First-principles data

Y3Ni (Pnma), (001) surface, 9.4 Å film by PBEsol => surface energy per unit area 1.25 J/m^2
Pd3In2Sb (Cmcm), (100) surface, 12.2 Å film by PET-OMat-S (machine-learned potential) => surface energy per unit area 0.78 J/m^2
Co2NiCu(11-20) surface (R3m), film thickness 6.2 Å by EAM (force field) => surface energy per unit area 2.07 J/m^2
BaSrPt(110) surface (F-43m), film thickness 15.8 Å by r2SCAN+SOC (remark: doubtful: it includes the strain energy of another functional's geometry) => surface energy per unit area 0.50 J/m^2